Computed values

Formula & Space group & Case & Theory & Result \\
\hline
Ag2HgGeS2Te2 & C2 & -1.5% uniaxial strain along [010] & MACE-MPA-0 (machine-learned potential) & total energy per atom referenced to zero strain 0.339 meV per atom; uniaxial normal stress (compression negative) -0.253 GPa \\
BN & F-43m & under uniaxial strain of +3.6% in the [001] direction, other dimensions fixed & TM & total energy per atom referenced to zero strain 17.84 meV per atom; uniaxial normal stress (compression negative) 27.41 GPa \\
Cd2ZnTe3 & P3m1 & -0.5% biaxial strain in the (0001) plane & Stillinger-Weber (force field) & total energy per atom referenced to zero strain 0.475 meV per atom; average in-plane normal stress (+ tensile, − compressive) -0.463 GPa \\
LiYCl4 & C2/m & +2% uniaxial strain along [010] & rVV10 & total energy per atom referenced to zero strain 1.420 meV per atom; uniaxial normal stress (compression negative) 0.907 GPa \\
SnCdLi$_2$Br$_6$ & R3 & under biaxial strain of -0.75% in the (10-10) plane & rev-vdW-DF2 & total energy per atom referenced to zero strain 0.352 meV per atom; average in-plane normal stress (+ tensile, − compressive) -0.273 GPa \\
GeSi$_5$ & I-4m2 & [001] axis strained uniaxially by -2.4% & Tersoff (force field) & total energy per atom referenced to zero strain 3.485 meV per atom; uniaxial normal stress (compression negative) -2.239 GPa \\
PbS$_2$ & I4/mcm & [100] axis strained uniaxially by +1.2% & r2SCAN+SOC & total energy per atom referenced to zero strain 0.347 meV per atom; uniaxial normal stress (compression negative) 0.391 GPa \\
beta-ZrBaF$_6$ & - & under biaxial strain of +1.5% in the (001) plane & PET-OMat-S (machine-learned potential) & total energy per atom referenced to zero strain 2.316 meV per atom; average in-plane normal stress (+ tensile, − compressive) 1.598 GPa \\
GeSi3 & P-4m2 & +3% shear strain between [100] and [001] & Tersoff (force field) & total energy per atom referenced to zero strain 4.004 meV per atom; τ 2.069 GPa \\
KInO2 & P63/mmc & +1% biaxial strain in the (11-20) plane & N12 & total energy per atom referenced to zero strain 1.568 meV per atom; average in-plane normal stress (+ tensile, − compressive) 1.800 GPa \\
t-HfO$_2$ & - & under biaxial strain of -2.4% in the (001) plane & DFT (PBEsol) & total energy per atom referenced to zero strain 25.62 meV per atom; average in-plane normal stress (+ tensile, − compressive) -15.97 GPa \\
Zn$_2$SnCdTe$_4$ & C2/m & under biaxial strain of +2% in the (010) plane & PET-OMat-S (machine-learned potential) & total energy per atom referenced to zero strain 4.544 meV per atom; average in-plane normal stress (+ tensile, − compressive) 1.320 GPa \\
Mn$_3$VNb$_2$ & P4/mmm & under biaxial strain of +3% in the (110) plane & MACE-MPA-0 (machine-learned potential) & total energy per atom referenced to zero strain 19.46 meV per atom; average in-plane normal stress (+ tensile, − compressive) 7.007 GPa \\
tetragonal BaO$_2$ & I4/mmm & [001] axis strained uniaxially by +0.75% & DFT (PBEsol) & total energy per atom referenced to zero strain 0.359 meV per atom; uniaxial normal stress (compression negative) 0.928 GPa \\
rock salt CdS & Fm-3m & under biaxial strain of -1% in the (001) plane & DFT (PBEsol) & total energy per atom referenced to zero strain 2.207 meV per atom; average in-plane normal stress (+ tensile, − compressive) -1.699 GPa \\
zinc blende MgSe & - & under biaxial strain of +2.4% in the (001) plane & DFT (PBEsol) & total energy per atom referenced to zero strain 3.338 meV per atom; average in-plane normal stress (+ tensile, − compressive) 0.854 GPa \\